Calculated properties

1. electron-impact dissociative attachment of SiH2(C2H4) gas forming SiH(C2H4) and H⁻: B2GP-PLYP-D3(BJ)//ωB97X-D3(BJ) (remark: not checked against measurements) thermochemical threshold energy at 0 K 3.31 eV
2. gas-phase electron–CHF2I collision process yielding the CF2I⁺ fragment ion, a neutral H atom and 2 free electrons: B2GP-PLYP-D3(BJ)//ωB97X-D3(BJ) (remark: this method's mean absolute error is over its lab check's limit) thermochemical threshold energy at 0 K 12.16 eV
3. the gas-phase dissociative electron attachment e⁻ + ReOF5 → ReF5⁻ + O: PBE0-D3(BJ)//ωB97X-D3(BJ) (remark: not checked against measurements) thermochemical threshold energy at 0 K 1.61 eV
4. gas-phase dissociative ionization e⁻ + Al(SiMe3)Cl2 → Al(SiMe3)Cl + Cl⁺ + 2 e⁻: ωB97M-V//ωB97X-D3(BJ) (remark: not checked against measurements) thermochemical threshold energy at 0 K 18.05 eV
5. the gas-phase dissociative ionization e⁻ + Me2S → SMe + CH3⁺ + 2 e⁻, parent molecule: dimethyl sulfide: CCSD(T)//ωB97X-D3(BJ) (remark: not checked against measurements) thermochemical threshold energy at 0 K 12.88 eV
6. gas-phase dissociative electron attachment e⁻ + ClO3F → ClO2F⁻ (much stretched) + O: PBE0-D3(BJ)//ωB97X-D3(BJ) (remark: not checked against measurements) thermochemical threshold energy at 0 K -0.10 eV
7. gas-phase dissociative electron attachment e⁻ + BMe2(NHtBu) → BMe(NHtBu) + CH3⁻: PBE0-D3(BJ)//ωB97X-D3(BJ) (remark: not checked against measurements) thermochemical threshold energy at 0 K 4.22 eV
8. gas-phase dissociative ionization e⁻ + Se(OMe)2 → Se(OMe)⁺ + OCH3 + 2 e⁻: ωB97M-V//ωB97X-D3(BJ) (remark: not checked against measurements) thermochemical threshold energy at 0 K 11.10 eV